TiN(111), with a full layer of NH in the places of the next N, reaction N-TiF3* + NH3 → N-TiF2(NH2)* + HF (co-reactant's ligand exchange; following N-H* + TiF4 → N-TiF3* + HF; the grafted Ti is bonded to one N of the surface), 0.93 nm² cell; r2SCAN+rVV10; H-F distance at the transition state (a bond that the reaction forms): 1.30 Å; Ti-N distance at the transition state (a bond that the reaction forms): 2.08 Å; N-H distance at the transition state (a bond that the reaction breaks): 1.15 Å; Ti-F distance at the transition state (a bond that the reaction breaks): 3.01 Å; lower bound on the transition state's imaginary frequency: 161 cm-1
hydroxylated α-Al2O3(0001), with 15.3 bridging OH per nm², reaction O-H* + NbF5 → O-NbF4* + HF (first ligand exchange), 1.37 nm² surface cell; r2SCAN+rVV10; H-F distance at the transition state (a bond that the reaction forms): 1.11 Å; Nb-O distance at the transition state (a bond that the reaction forms): 2.13 Å; O-H distance at the transition state (a bond that the reaction breaks): 1.23 Å; Nb-F distance at the transition state (a bond that the reaction breaks): 2.31 Å